Simulation summary

Calculations on a surface Ru atom (bonded to 6 Al and 4 Ru, and to C and Pt of the adsorbate; 0.2 Å above the adsorbate-free surface's top heavy atom) beside reacted Pt(MeCp)Me3 (split into C8H12Pt (on Al and Ru), CH3 (on Al and Ru) and H (on Ru)) on bare RuAl(110) (coverage 1.00 per nm²) with RPBE ΔSCF on r²SCAN+rVV10 geometries (remark: its lab check passed, but had no case like this; other products may be lower) yield a ΔE_B(Ru 3d5/2) relative to the substrate line of 0.30 eV.